1. amorphous Ga-Zn-O with Ga:Zn = 5:1, Ga atom (bonded to 5 O; 3.87 Å from the defect) at an O vacancy holding two H (charge +2; as one H on metal and a hydroxyl; the missing O was bonded to 3 Ga; nearest metals Ga at 1.6 Å, Ga at 2.6 Å, Ga at 3.0 Å, Ga at 3.3 Å and Ga at 3.3 Å): DFT-r2SCAN (remark: such values missed their lab check; a learned potential made the glass) ⁷¹Ga quadrupolar coupling constant C_Q -28.3 MHz, electric field gradient asymmetry parameter 0.51
2. amorphous In-Ga-O with In:Ga = 2:1, Ga atom (bonded to 5 O; to 6 O without the defect; 1.90 Å from the defect) at an O vacancy (charge 0; the missing O was bonded to 2 In and 1 Ga; nearest metals In at 1.7 Å, Ga at 1.9 Å, In at 2.4 Å, In at 3.4 Å and In at 3.4 Å): HSE06 on r2SCAN geometries (remark: such values missed their lab check; a learned potential made the glass; it may ionize in a larger cell) ⁷¹Ga quadrupolar coupling constant C_Q -8.5 MHz